a-Si3N4 slab terminated by NH2 (4.3 nm⁻²) and NH (4.3 nm⁻²), reaction N-H* + HfCl4 → N-HfCl3* + HCl at a full inhibitor layer of benzenethiol (bound by PhSH + NH2* → C6H5S* + NH3; 3.4 per nm²), less one molecule per cell,, at a gas pressure of 10 Pa, in a 1.16 nm² simulation cell
functional: transition-state theory on HSE06-D3(BJ)//r²SCAN+rVV10
remark: not checked against measurements; its edge-sharing tetrahedra may be unusually reactive; one patch of a glass that a learned potential made; the slab has a lower form; with estimated vibrations
log10 of the net rate per site in s⁻¹ at 150 °C, ignoring competing reactions: -4.8
log10 of the net rate per site in s⁻¹ at 250 °C, ignoring competing reactions: -1.6
log10 of the net rate per site in s⁻¹ at 350 °C, ignoring competing reactions: -1.2

hydroxylated monoclinic ZrO2(-111), with 4.5 bridging OH per nm², reaction C3H9Si* + H2 → C3H10Si + H* at a full inhibitor layer of (dimethylamino)trimethylsilane (bound by SiMe3(NMe2) + H* → SiC3H9* + C2H7N; 3.0 per nm²), 1.33 nm² cell, gas at 10 Pa
functional: transition-state theory on ωB97M-V//r²SCAN+rVV10
remark: r2SCAN+rVV10 missed its lab check on layers' densities and losses; with estimated vibrations
log10 of the net rate per site in s⁻¹ at 150 °C, ignoring competing reactions: -23.1
log10 of the net rate per site in s⁻¹ at 250 °C, ignoring competing reactions: -18.1
log10 of the net rate per site in s⁻¹ at 350 °C, ignoring competing reactions: -14.8
log10 of the net rate per site in s⁻¹ at 450 °C, ignoring competing reactions: -12.4

clean Ru(0001) surface, reaction Hf(OtBu)4 → C16H35HfO4* + H* (by C-H scission; Hf(OtBu)4 = tetrakis(tert-butoxo)hafnium) at a full inhibitor layer of bis(dimethylamino)dimethylsilane (bound by SiMe2(NMe2)2 → SiC6H17N2* + ½ H2; 1.9 per nm²), at a gas pressure of 10 Pa, in a 1.57 nm² simulation cell
functional: transition-state theory on optB88-vdW//r²SCAN+rVV10
remark: not checked against measurements; assumes that the H is carried off; the inhibitors move aside, over an unknown barrier; with estimated vibrations
log10 of the net rate per site in s⁻¹ at 150 °C, ignoring competing reactions: -15.0
log10 of the net rate per site in s⁻¹ at 250 °C, ignoring competing reactions: -13.3
log10 of the net rate per site in s⁻¹ at 350 °C, ignoring competing reactions: -12.0

clean Mo(110) surface, reaction MoOCl4 → MoOCl3* + Cl* at a full inhibitor layer of butylphosphonic acid (bound by BuPO3H2 → PC4H10O3* + ½ H2; 5.9 per nm²), at a gas pressure of 10 Pa, in a 1.54 nm² simulation cell
functional: transition-state theory on r²SCAN+rVV10
remark: not checked against measurements; each molecule is taken to wait as the bound ion; from a constrained structure, not a true saddle; the adsorbed precursor is ionized, so this holds only at about one per cell; the final products' energy is unknown; with estimated vibrations
log10 of the net rate per site in s⁻¹ at 250 °C, ignoring competing reactions: -55.3
log10 of the net rate per site in s⁻¹ at 400 °C, ignoring competing reactions: -40.3
log10 of the net rate per site in s⁻¹ at 550 °C, ignoring competing reactions: -32.2

a-SiO2 slab with 4.1 surface OH per nm², reaction O-H* + Zr(NMe2)4 → O-Zr(NMe2)3* + HNMe2 (with further changes of bonds; Zr(NMe2)4 = tetrakis(dimethylamido)zirconium), at a gas pressure of 10 Pa, in a 1.45 nm² simulation cell
functional: transition-state theory on HSE06-D3(BJ)//r²SCAN+rVV10
remark: r2SCAN+rVV10 missed its lab check on sticking probabilities; an upper limit; no saddle was found; one patch of a glass that a learned potential made; other bonds change too; the slab has a lower form
log10 of the net rate per site in s⁻¹ at 150 °C, ignoring competing reactions: 4.2
log10 of the net rate per site in s⁻¹ at 250 °C, ignoring competing reactions: 4.1
log10 of the net rate per site in s⁻¹ at 350 °C, ignoring competing reactions: 4.1
log10 of the net rate per site in s⁻¹ at 450 °C, ignoring competing reactions: 4.1

TiN (100), bare, reaction [CH3O]* + Ru(EtCp)2 → EtCp* + [CH3O]Ru(EtCp) (Ru(EtCp)2 = bis(ethylcyclopentadienyl)ruthenium) at a full inhibitor layer of trimethoxy(propyl)silane (bound by Si(nPr)(OMe)3 → SiC5H13O2* + CH3O*; 1.7 per nm²), less one molecule per cell,, at a gas pressure of 10 Pa, in a 1.78 nm² simulation cell
functional: transition-state theory on rev-vdW-DF2//r²SCAN+rVV10
remark: not checked against measurements; an unconfirmed saddle; its electronic state is in doubt; with estimated vibrations
log10 of the net rate per site in s⁻¹ at 150 °C, ignoring competing reactions: -24.7
log10 of the net rate per site in s⁻¹ at 250 °C, ignoring competing reactions: -19.4
log10 of the net rate per site in s⁻¹ at 350 °C, ignoring competing reactions: -15.8

clean W(110) surface, reaction [C6H13S]* + MoCl5 → Cl* + [C6H13S]MoCl4 at a full inhibitor layer of hexanethiol (bound by HexSH → C6H13S* + ½ H2; 6.1 per nm²), at a gas pressure of 10 Pa, in a 1.48 nm² simulation cell
functional: transition-state theory on r²SCAN+rVV10
remark: not checked against measurements; each molecule is taken to wait as the bound ion; from a constrained structure, not a true saddle; the adsorbed precursor is ionized, so this holds only at about one per cell; the final products' energy is unknown; the top may be a constrained point on the way into the layer; with estimated vibrations
log10 of the net rate per site in s⁻¹ at 250 °C, ignoring competing reactions: -23.9
log10 of the net rate per site in s⁻¹ at 400 °C, ignoring competing reactions: -18.7
log10 of the net rate per site in s⁻¹ at 550 °C, ignoring competing reactions: -15.4

bare TiSi2(001) in the C54 phase, reaction MoCl5 → MoCl4* + Cl* at a full inhibitor layer of aniline (bound by aniline → C6H6N* + H*; 4.5 per nm²), at a gas pressure of 10 Pa, in a 1.57 nm² simulation cell
functional: transition-state theory on r²SCAN+rVV10
remark: not checked against measurements; from a constrained structure, not a true saddle; other bonds change too; the adsorbed precursor is ionized, so this holds only at about one per cell; the inhibitors move aside, over an unknown barrier; the product can fall back, so it assumes a further step that takes 1 s; the slab has a lower form; the top may be a constrained point on the way into the layer; with estimated vibrations
log10 of the net rate per site in s⁻¹ at 250 °C, ignoring competing reactions: -16.0
log10 of the net rate per site in s⁻¹ at 400 °C, ignoring competing reactions: -12.8
log10 of the net rate per site in s⁻¹ at 550 °C, ignoring competing reactions: -12.7

a-Ta2O5 slab with 4.7 surface OH per nm², reaction O-[C3H9Si]* + Hf(NMe2)4 → O-Hf(NMe2)3* + [C3H9Si]NMe2 (Hf(NMe2)4 = tetrakis(dimethylamido)hafnium) at a full inhibitor layer of (dimethylamino)trimethylsilane (bound by SiMe3(NMe2) + H* → SiC3H9* + C2H7N; 3.9 per nm²), less one molecule per cell,, at a gas pressure of 10 Pa, in a 1.27 nm² simulation cell
functional: transition-state theory on optB88-vdW//r²SCAN+rVV10
remark: not checked against measurements; from a constrained structure, not a true saddle; one patch of a glass that a learned potential made; the slab has a lower form; with estimated vibrations
log10 of the net rate per site in s⁻¹ at 150 °C, ignoring competing reactions: -19.9
log10 of the net rate per site in s⁻¹ at 250 °C, ignoring competing reactions: -17.1
log10 of the net rate per site in s⁻¹ at 350 °C, ignoring competing reactions: -15.3

wurtzite CoO(0001) with 5.7 bridging OH per nm² (a model of cobalt's native oxide), reaction [C5H7O2]* + MoCl5 → Cl* + [C5H7O2]MoCl4* at a full inhibitor layer of acetylacetone (enol) (bound by Hacac + OH* → C5H7O2* + H2O; 2.8 per nm²), less one molecule per cell,, 1.40 nm² cell, gas at 10 Pa
functional: transition-state theory on r²SCAN+rVV10
remark: not checked against measurements; in the adsorbed product the ligand only bridges to the surface; its electronic state is in doubt; other bonds change too; the product can fall back, so it assumes a further step that takes 1 s; with estimated vibrations
log10 of the net rate per site in s⁻¹ at 250 °C, ignoring competing reactions: -9.8
log10 of the net rate per site in s⁻¹ at 400 °C, ignoring competing reactions: -7.5
log10 of the net rate per site in s⁻¹ at 550 °C, ignoring competing reactions: -6.0

a-Al2O3 slab with 7.2 surface OH per nm², reaction Mo(CO)6 → Mo(CO)5* + CO at a full inhibitor layer of hexafluoroacetylacetone (enol) (bound by Hhfac + OH* → C5HO2F6* + H2O; 2.7 per nm²), less one molecule per cell,, at a gas pressure of 10 Pa, in a 1.11 nm² simulation cell
functional: transition-state theory on HSE06-D3(BJ)//r²SCAN+rVV10
remark: not checked against measurements; an unconfirmed saddle; one patch of a glass that a learned potential made; the slab has a lower form; with estimated vibrations
log10 of the net rate per site in s⁻¹ at 150 °C, ignoring competing reactions: -21.2
log10 of the net rate per site in s⁻¹ at 250 °C, ignoring competing reactions: -17.2
log10 of the net rate per site in s⁻¹ at 350 °C, ignoring competing reactions: -14.5

amorphous HfO2 with 6.7 OH per nm², reaction O-H* + HfCl4 → O-HfCl3* + HCl at a full inhibitor layer of (dimethylamino)trimethylsilane (bound by SiMe3(NMe2) + H* → SiC3H9* + C2H7N; 2.5 per nm²), 1.19 nm² cell, gas at 10 Pa
functional: transition-state theory on r²SCAN+rVV10
remark: not checked against measurements; one patch of a glass that a learned potential made; with estimated vibrations
log10 of the net rate per site in s⁻¹ at 150 °C, ignoring competing reactions: 1.3
log10 of the net rate per site in s⁻¹ at 250 °C, ignoring competing reactions: 1.1
log10 of the net rate per site in s⁻¹ at 350 °C, ignoring competing reactions: 0.6

a-TiO2 slab with 4.1 surface OH per nm², reaction Mo(MeCp)(CO)2(NO) → Mo(CO)2(NO)* + MeCp* (Mo(MeCp)(CO)2(NO) = dicarbonyl(methylcyclopentadienyl)(nitrosyl)molybdenum), at a gas pressure of 10 Pa, in a 1.46 nm² simulation cell
functional: transition-state theory on HSE06-D3(BJ)//r²SCAN+rVV10
remark: r2SCAN+rVV10 missed its lab check on sticking probabilities; a lower path may exist; one patch of a glass that a learned potential made; the product can fall back, so it assumes a further step that takes 1 s; the saddle may be that of another motion; with estimated vibrations
log10 of the net rate per site in s⁻¹ at 150 °C, ignoring competing reactions: -11.2
log10 of the net rate per site in s⁻¹ at 250 °C, ignoring competing reactions: -11.1
log10 of the net rate per site in s⁻¹ at 350 °C, ignoring competing reactions: -11.6
log10 of the net rate per site in s⁻¹ at 450 °C, ignoring competing reactions: -12.0

clean Pt(111) surface, reaction Hf(NMe2)4 → C8H23HfN4* + H* (by C-H scission; Hf(NMe2)4 = tetrakis(dimethylamido)hafnium) at a full inhibitor layer of bis(dimethylamino)dimethylsilane (bound by SiMe2(NMe2)2 → SiC6H17N2* + ½ H2; 1.2 per nm²), less one molecule per cell,, at a gas pressure of 10 Pa, in a 1.67 nm² simulation cell
functional: transition-state theory on r²SCAN+rVV10
remark: not checked against measurements; assumes that the H is carried off; with estimated vibrations
log10 of the net rate per site in s⁻¹ at 150 °C, ignoring competing reactions: 1.4
log10 of the net rate per site in s⁻¹ at 250 °C, ignoring competing reactions: 3.5
log10 of the net rate per site in s⁻¹ at 350 °C, ignoring competing reactions: 4.0

clean Cu(111) surface, reaction [C4H10O3P]* + HfCp(NMe2)3 → NMe2* + [C4H10O3P]Hf(C5H5)(NMe2)2* (HfCp(NMe2)3 = (cyclopentadienyl)tris(dimethylamido)hafnium) at a full inhibitor layer of butylphosphonic acid (bound by BuPO3H2 → PC4H10O3* + ½ H2; 5.4 per nm²), at a gas pressure of 10 Pa, in a 1.48 nm² simulation cell
functional: transition-state theory on rev-vdW-DF2//r²SCAN+rVV10
remark: not checked against measurements; a higher saddle may lie on the way; a product has no bond to the surface, and might desorb; a surface atom is drawn up, over an unknown barrier; an inhibitor lifts off the surface, over an unknown barrier; from a constrained structure, not a true saddle; the product can fall back, so it assumes a further step that takes 1 s; the true top may be higher; with estimated vibrations
log10 of the net rate per site in s⁻¹ at 150 °C, ignoring competing reactions: -15.9
log10 of the net rate per site in s⁻¹ at 250 °C, ignoring competing reactions: -15.8
log10 of the net rate per site in s⁻¹ at 350 °C, ignoring competing reactions: -15.8

a-InGaZnO4 slab with 6.9 surface OH per nm², reaction Ru(tmm)(CO)3 → Ru(tmm)(CO)2* + CO (Ru(tmm)(CO)3 = tricarbonyl(trimethylenemethane)ruthenium) at a full inhibitor layer of butanethiol (bound by BuSH + OH* → C4H9S* + H2O; 5.2 per nm²), at a gas pressure of 10 Pa, in a 1.16 nm² simulation cell
functional: transition-state theory on rev-vdW-DF2//r²SCAN+rVV10
remark: not checked against measurements; from a constrained structure, not a true saddle; one patch of a glass that a learned potential made; the final products' energy is unknown; the slab has a lower form; with estimated vibrations
log10 of the net rate per site in s⁻¹ at 150 °C, ignoring competing reactions: -68.6
log10 of the net rate per site in s⁻¹ at 250 °C, ignoring competing reactions: -55.6
log10 of the net rate per site in s⁻¹ at 350 °C, ignoring competing reactions: -46.7